First-principles data

We ran r2SCAN on HSE06 geometries on the Zn_{Al}-Ga_{Al} complex in alpha-Al₂O₃ (charge +1, spin 1, about C1 symmetry, nucleus: O with 3 Al at 1.88 to 1.98 Å and 1 Zn at 2.04 Å, 2.63 Å from the atom with the most spin) (remark: HSE06, which gave the structure, may spread the hole too far) and found that its e²qQ/h for ¹⁷O is -3.76 MHz and its net spin within the atom's Voronoi cell is 0.204 electrons.